Calculated properties

When RuSb2Te [P-1, No. 2] is calculated with r2SCAN meta-GGA, the total magnetic moment per atom is 0.00 Bohr magnetons per atom.

We ran r2SCAN meta-GGA on MgSc2Cl6 [Fdd2, No. 43] and found that its total magnetic moment per atom is 0.00 Bohr magnetons per atom.

When orthorhombic BiSbSe3 [Pnma] is calculated with r²SCAN+rVV10, the total magnetic moment per atom is 0.00 Bohr magnetons per atom.

We ran DFT (PBE) on Hf5Sn2S12 [C2/m, No. 12] and found that its total magnetic moment per atom is 0.00 Bohr magnetons per atom.

We ran DFT (PBE) on As5O6F3 [R3, No. 146] and found that its total magnetic moment per atom is 0.00 Bohr magnetons per atom.

We ran r²SCAN+U on NiFeOF3 [P21, No. 4] and found that its total magnetic moment per atom is 0.00 Bohr magnetons per atom.

When URh2GaGe [P4/nmm, No. 129] is calculated with r2SCAN meta-GGA, the total magnetic moment per atom is 0.00 Bohr magnetons per atom.

We ran r²SCANh on BaCuSb [P63/mmc, No. 194] and found that its total magnetic moment per atom is 0.00 Bohr magnetons per atom.

We ran r²SCAN+rVV10 on CsRb2TlSe2 [P21/m, No. 11] and found that its total magnetic moment per atom is 0.00 Bohr magnetons per atom.

When lithium cobaltate [Pna21, No. 33] is calculated with r2SCAN meta-GGA, the total magnetic moment per atom is 0.00 Bohr magnetons per atom.

When Na5AuF4 [R-3m] is calculated with r²SCAN+rVV10, the total magnetic moment per atom is 0.00 Bohr magnetons per atom.

When Fe6SiAs2 [P-62m, No. 189] is calculated with DFT (PBE), the total magnetic moment per atom is 1.23 Bohr magnetons per atom.